Computed values

Formula, System, Method, Remark, Result
geminal-silanol-terminated α-quartz SiO2(0001) (9.7 OH nm⁻²), "etch step (*O)SiF3 + H2(g) → *OH + SiHF3(g) (H2 breaking the last Si-O back bond; once the site has reacted with 1 HF), simulation cell of 1.44 nm²", transition-state theory on rev-vdW-DF2//r2SCAN+rVV10, r2SCAN+rVV10 missed its lab check on barriers, "log10 of the rate of crossing the barrier in s⁻¹ (from the gas at 1 Torr, per free site, 25 °C) -32.4; log10 of the rate of crossing the barrier in s⁻¹ (from the gas at 1 Torr, per free site, 250 °C) -17.3; log10 of the rate of crossing the barrier in s⁻¹ (from the gas at 1 Torr, per free site, 600 °C) -9.3"
"Br/Si(001)-(2×1), Br-covered everywhere but the reaction site", "reaction AsH3(g) → AsH2* + H* (dissociative adsorption) at the two atoms of one dimer (bare Si and bare Si), A = 2.36 nm² per surface cell", transition-state theory on HSE06-D3(BJ)//r2SCAN+rVV10 with a CCSD(T) cluster correction, r2SCAN+rVV10 missed its lab check on barriers, "log10 of the rate of crossing the barrier in s⁻¹ (from the gas at 1 Torr, per free site, 800 °C) 4.4; log10 of the rate of crossing the barrier in s⁻¹ (from the gas at 1 Torr, per free site, 1000 °C) 4.1; log10 of the rate constant of crossing the barrier in s⁻¹ (from the adsorbed state, 400 °C) 7.9; log10 of the rate constant of crossing the barrier in s⁻¹ (from the adsorbed state, 600 °C) 9.0; log10 of the rate constant of crossing the barrier in s⁻¹ (from the adsorbed state, 800 °C) 9.7; log10 of the rate constant of crossing the barrier in s⁻¹ (from the adsorbed state, 1000 °C) 10.2"